compound & space group & method & remark & net moment [μB/atom] \\
\hline
Lu$_2$HgF$_8$ & Cm, No. 8 & DFT-HSE06 & - & 0.0 \\
YThPSe$_3$ & P2$_1$/m, No. 11 & r2SCAN+rVV10 & - & 0.0 \\
Cs$_2$NaYbCl$_6$ & Fm$\bar{3}$m, No. 225 & DFT-r2SCAN & - & 0.0 \\
Hg4Cd & P213 & DFT-r2SCAN & - & 0.0 \\
Y2Ir5B4 & Fmmm & DFT-r2SCAN & - & 0.0 \\
CaFe$_2$Os$_2$B$_4$ & P$\bar{4}$, No. 81 & DFT-PBE & - & 0.2 \\
Ta2V3Ga & P63/mmc & DFT-r2SCAN & - & 0.0 \\
LiScO & P4/nmm, No. 129 & vdW-DF3-opt2 & - & 0.0 \\
Mo$_5$B$_2$P & I4/mcm, No. 140 & DFT-r2SCAN & - & 0.0 \\
BaTiTeO$_6$ & P312, No. 149 & DFT-r2SCAN & - & 0.0 \\
Ti6PbBi & Pm-3 & DFT-r2SCAN & - & 0.7 \\
Mn$_5$CCl$_6$ & F$\bar{4}$3m, No. 216 & r2SCAN+U & the magnetic order is undecided & 0.4 \\
CdB$_2$O$_3$F$_2$ & P31m, No. 157 & r2SCAN+D4 & - & 0.0 \\
Gd$_6$BSb$_2$ & P$\bar{6}$2m, No. 189 & DFT-PBE & - & 5.2 \\
SrNi$_3$O$_6$ & Cmcm, No. 63 & r2SCAN+rVV10 & - & 0.0 \\
AgCu$_3$I$_4$ & P$\bar{4}$3m, No. 215 & r2SCAN+rVV10 & - & 0.0 \\
KTaBr$_3$Cl$_3$ & R3m, No. 160 & HSEsol & - & 0.0 \\
Li2Hg3S4 & P-1 & r2SCAN+rVV10 & - & 0.0 \\
K$_2$UO$_4$ & I4/mmm, No. 139 & DFT-r2SCAN & - & 0.0 \\
Mg5SeS4 & R-3m & r2SCANh & - & 0.0 \\
half-Heusler NbCoGe & - & PBE0 & - & 0.0 \\
Lu2GeO5 & C2/c & DFT-HSE06 & - & 0.0 \\
Hf$_3$Ni$_3$Zn$_3$H$_2$ & P$\bar{6}$2m, No. 189 & DFT-r2SCAN & - & 0.0 \\
Li3Eu4As3F2 & R3m & DFT-r2SCAN & the magnetic order is undecided & 2.3 \\